Calculated properties

r2SCAN run on nickel monoaluminide in Pm-3m, No. 221 finished: Bader charge of Al (on the site beside 8 Ni and 6 Al) = 1.86 e, Bader charge of Ni (on the site beside 8 Al and 6 Ni) = -1.86 e
r2SCAN run on InAl7N8 in Cm, Si on N's site, an ordered alloy, on the 2a site with 4 Al neighbours at a mean 1.94 Å finished: r_min(Si–Al), charge state q = -1 = 2.24 Å, Si off-site displacement, q = -1 = 0.06 Å
TASK run on near-interfacial V_O in an amorphous HfO2/In3GaZn2O8 bilayer, both layers amorphous, 0.8 Å deep in a-HfO2, measured from interface 1 (remark: one site in one model; shallow levels aren't counted; the defect moves or rebonds away from this site; a lower structure may be missing) finished: thermodynamically stable charge state for all Fermi levels in the gap of amorphous In3GaZn2O8 = 2 e
HSE06 run on zinc(II) oxide, nitrogen substitutional on oxygen, charge +2, spin 1/2, about Cs symmetry, nucleus: O with 1 N at 1.36 Å and 1 Zn at 2.00 Å, 1.36 Å from the atom with the most spin (remark: this charge is never the stable one) finished: PAW-sphere p spin population of the atom = 0.290 electrons
CCSD(T)//ωB97X-D3(BJ) run on CHClI + F⁻ channel of DEA to gaseous CHFClI (remark: not checked against measurements) finished: 0 K thermochemical limit for the reaction = 1.16 eV
PBEsol run on LaOs2Si2 in I4/mmm, No. 139 (remark: not checked against measurements) finished: specific Sharvin conductance, (001) plane = 0.689 ×10¹⁵ S/m², specific Sharvin conductance, (100) plane = 0.431 ×10¹⁵ S/m², specific Sharvin conductance, (110) plane = 0.438 ×10¹⁵ S/m², specific Sharvin conductance, (101) plane = 0.486 ×10¹⁵ S/m², specific Sharvin conductance, (111) plane = 0.448 ×10¹⁵ S/m², orientation-averaged ballistic conductance per unit area = 0.533 ×10¹⁵ S/m²
ωB97X-D3(BJ) run on transition state of the gas-phase oxygen transfer WO3 + CO → WO2 + CO2, spin multiplicity 1, reaction step 1/2 finished: tungsten–oxygen distance for the bond that the reaction cleaves = 1.85 Å, Mayer bond order of the W–O bond broken in the reaction = 1.30, C–O distance (bond formed in the reaction) = 1.63 Å, C-O Mayer bond order (bond formed by the reaction) = 0.51
HSE06-D3(BJ)//r²SCAN+rVV10 with a ωB97M-V cluster correction run on (101) surface of α-cristobalite SiO2 with 4.9 Q³ silanols per nm², reaction O-SiH2(NEt2)* + H → O-SiH2(NEtCHMe)* + H2 (hydrogen abstraction by a radical; following O-H* + SiH2(NEt2)2 → O-SiH2(NEt2)* + HNEt2; the grafted Si is bonded to one O of the surface), A_cell = 1.63 nm² (remark: not checked against measurements) finished: activation energy E_a measured from the adsorbed state = 0.12 eV, transition-state energy relative to the separated reactants = 0.27 eV, reverse energy barrier from the product state before desorption = 0.70 eV, overall E_a (max. rise from any state to a later state, incl. desorption) = 0.27 eV
r²SCAN+rVV10 run on a vacancy of Se in free-standing monolayer WSe2 (2H) under 2% biaxial compression (remark: such values missed their lab check) finished: (-1/0) acceptor level above the valence band = 1.59 eV, (-1/0) acceptor level below the conduction band = 0.18 eV, ε(0/-1) vs. vacuum = -3.68 eV
DD-RSH-CAM run on monoclinic ZrO2 in P21/c, Au on Zr's site finished: 300 K emission peak width (FWHM) for capture of a VBM hole by the -2 charge state = 0.77 eV
harmonic transition-state theory on r²SCAN+rVV10//rev-vdW-DF2 run on decomposition of surface-bound Rh(CH2CHCH) to Rh* and CH2CHCH* on Al/Rh-terminated RhAl (110) (remark: the same calculation in rev-vdW-DF2 missed its lab check on barriers) finished: log10 of the forward rate coefficient in s⁻¹ at 200 °C = 3.3, log10 of the forward rate coefficient in s⁻¹ at 300 °C = 5.1, log10 of the forward rate coefficient in s⁻¹ at 400 °C = 6.3, log₁₀(k_−1/s⁻¹), reverse step, per site with θ = 1 for each reacting adsorbate, T = 300 °C = 10.6
LAK with a full core hole on r²SCAN geometries run on amorphous In-Ga-Zn-O (In:Ga:Zn = 2:1:1), O atom (neighbours Zn at 1.96 Å (which has 4 O), In at 2.09 Å (6 O), In at 2.10 Å (6 O)), non-defective cell, melt-quench realization 2, spectrum broadened by 1 eV, photon energies calibrated using the experimental ZnO peak (remark: not checked against measurements; a learned potential made the glass) finished: O K-edge absorption cross section at the 1st of 3 peaks = 0.99 Mb, cross section at the 2nd of 3 maxima in the O K-edge NEXAFS = 0.95 Mb, O K-edge XANES peak cross-section (peak 3 of 3) = 0.35 Mb
rev-vdW-DF2 run on substitutional S on one Si site 4.4 Å below the Si-terminated C54-TiSi2(111) surface, lattice parameters a < b < c (remark: the clean surface is partly reconstructed) finished: h_S above the clean-surface top atomic plane = -4.38 Å, displacement Δr of S from its nominal lattice site = 0.04 Å, shortest S–Ti distance = 2.48 Å, shortest S–Si distance = 2.59 Å, Bader charge of the sulfur atom = -1.08 e, maximum displacement of the host atoms = 0.16 Å
ωB97M-V//ωB97X-D3(BJ) run on TiCl3 + H⁻ channel of DEA to gaseous TiHCl3 (remark: not checked against measurements) finished: 0 K thermochemical limit for the reaction = 1.25 eV
r2SCAN run on amorphous In-Ga-Zn oxide (In:Ga:Zn = 1:3:6), O atom (bonded to 1 Ga and 3 Zn at 1.87 to 2.25 Å), defect-free, quenched sample 2 (remark: such values missed their lab check; a learned potential made the glass) finished: nuclear quadrupole coupling constant C_Q of ¹⁷O = 3.44 MHz, electric-field-gradient (EFG) asymmetry η = 0.55
r²SCAN+rVV10 run on Zr_Mo-V_S defect pair in a free-standing 2H-MoS2 monolayer (remark: not checked against measurements) finished: association energy for neutral defects (energy released on pairing) = 0.34 eV
RPBE run on perfect crystal of fcc Rh, pulled normal to (111) at 0 K with the lateral lattice held and no shear, in its smallest cell, which allows no slip (remark: not checked against measurements) finished: ideal tensile strength (maximum normal stress) = 35.0 GPa
HSE06 ΔSCF on r²SCAN+rVV10 geometries run on pristine AlN(10-10), O atom (bonded to C, and to Al of the surface) of intact adsorbed acetic acid, at a coverage of 1.08/nm² (remark: its lab check passed, but had no case like this; at best metastable, as a reacted form is lower) finished: binding energy E_b of the oxygen 1s level with respect to the vacuum level of the surface without adsorbates (calibrated to one measured line) = 535.20 eV
scalar-relativistic r²SCAN run on an isolated pair of neutral Tc and Tl atoms, lowest electronic state found, spin-unrestricted finished: ⟨S²⟩(R = 0.9 Å) = 0.00, ⟨S²⟩(R = 1 Å) = 0.00, ⟨S²⟩(R = 1.1 Å) = 2.01, ⟨S²⟩(R = 1.2 Å) = 0.00, ⟨S²⟩(R = 1.3 Å) = 0.00, ⟨S²⟩(R = 1.4 Å) = 0.00
PBE0-D3(BJ)//ωB97X-D3(BJ) run on gas-phase dissociation SiF3(OiPr) → SiF2(OiPr) + F (remark: not checked against measurements) finished: BDE at 0 K = 6.77 eV
r²SCAN ΔSCF run on indium(III) phosphide, indium interstitial, charge +1, atom: P with 5 In at 2.57 to 2.70 Å, 2.7 Å from the defect (remark: such values missed their lab check, which had only other elements; one k-point can split like atoms by about 0.3 eV) finished: P 2p core-level binding energy shift from the defect-free crystal = 0.27 eV, initial-state term of ΔE_B(P 2p) (defective minus perfect crystal) = 0.47 eV, final-state contribution to the P 2p core-level shift relative to the perfect crystal = -0.20 eV
r²SCAN+rVV10 run on polar orthorhombic (Pca21) HfO2 with Si on 6.25% of the cation sites, (111) film at -2% biaxial strain, one quasi-random Hf30Si2O64 cell, uniform polarization reversal with the polar and spacer layers swapping roles (remark: another path to the same state is lower) finished: cell volume per cation at the saddle point = 33.48 Å³, calculated energy gap (at the transition state) = 5.42 eV
binary-encounter-Bethe (BEB) theory on Hartree-Fock orbitals with an ωB97M-V threshold run on gaseous SnCl2(OMe2), name: dichloro(dimethyl ether)tin (remark: not checked against measurements) finished: Maxwell-averaged electron ionisation rate coefficient ⟨σv⟩ at T_e = 2 eV = 4.7e-16 m³/s, Maxwell-averaged electron ionisation rate coefficient ⟨σv⟩ at T_e = 3 eV = 3.7e-15 m³/s, Maxwell-averaged electron ionisation rate coefficient ⟨σv⟩ at T_e = 5 eV = 2.4e-14 m³/s, Maxwell-averaged electron ionisation rate coefficient ⟨σv⟩ at T_e = 10 eV = 1.2e-13 m³/s
r2SCAN run on (31-41) twin interface in Ti (hcp) (remark: not checked against measurements; r2SCAN puts another bulk phase lower; the work of separation may be too high; may not be converged; may depend on the cell's size; the boundary is a wide layer) finished: work of separation = 3.65 J/m2
HSE06 on r²SCAN geometries run on amorphous Ga-Zn oxide (Ga:Zn = 2:1), O atom (bonded to 1 Ga and 2 Zn at 1.80 to 1.93 Å) (the 3rd highest in coupling of 3 such), defect-free, quenched sample 2 (remark: such values missed their lab check; a learned potential made the glass) finished: nuclear quadrupole coupling constant C_Q of ¹⁷O = 5.30 MHz
transition-state theory on PBEsol with r²SCAN+rVV10's prefactor run on single adatom of Cu on Mo(110) with one quarter of its top-layer sites taken by Zn (remark: not checked against measurements; the added element's arrangement is assumed) finished: hopping rate per path in the easiest direction at 25 °C = 120000 s⁻¹, hopping rate per path in the easiest direction at 100 °C = 3.4e+06 s⁻¹, hopping rate per path in the easiest direction at 250 °C = 1.5e+08 s⁻¹, hopping rate per path in the easiest direction at 400 °C = 1.3e+09 s⁻¹
r²SCAN-D4//ωB97X-D3(BJ) run on gas-phase dissociative ionization e⁻ + La(iPr-fmd)2 → La(iPr-fmd) + iPr-fmd⁺ (rearranged) + 2 e⁻, iPr-fmd: N,N'-diisopropylformamidinato (remark: not checked against measurements; a ground state's spin is unsure) finished: 0 K thermochemical limit for the reaction = 10.63 eV
rev-vdW-DF2 run on bond cleavage in CH3C(C)CH2* yielding CH2C(C)CH2* and H* on the Mo/N-terminated (001) facet of β-phase Mo2N (remark: this method missed its lab check) finished: activation energy from the adsorbed reactant = 0.37 eV
r²SCAN+rVV10 run on polar orthorhombic (Pca21) Hf0.5Zr0.5O2 with Sb on 6.25% of the cation sites and compensating vacancies on 1.56% of the O sites, stress-free, one quasi-random Hf15Zr15Sb2O63 cell, uniform polarization reversal with the polar and spacer layers swapping roles finished: average anion displacement relative to the cations = 0.528 Å, effective charge per anion over the polarisation reversal path = -1.91 e
RPBE + dilute-defect thermodynamics run on vanadium trialuminide in I4/mmm, No. 139, antisite vanadium on the aluminum sublattice, Wyckoff site of multiplicity 2 (4/mmm) in the D022-ordered structure (remark: not checked against measurements) finished: effective defect formation energy E_f,eff from the local Arrhenius slope of concentration at 300 °C, stoichiometric compound = 1.17 eV, Arrhenius formation energy at 300 °C in Al-rich material (0.2 at.% excess Al) = 2.73 eV, Arrhenius formation energy at 300 °C in V-rich material (0.2 at.% excess V) = 0.00 eV
RPBE//r²SCAN+rVV10 run on bare Cu(111), reaction MoCl4* → MoCl3* + Cl* (further dissociation; following MoCl5 → MoCl4* + Cl*; the grafted Mo is bonded to three Cu of the surface), 0.88 nm² cell (remark: not checked against measurements; a lower path may exist; the saddle may be that of another motion) finished: E_a = 0.39 eV, reverse activation barrier E_a(rev) = 0.03 eV
ωB97X-D3(BJ) run on gaseous TeBr3⁻, singlet, anion of: tellurium tribromide finished: zero-point energy = 0.052 eV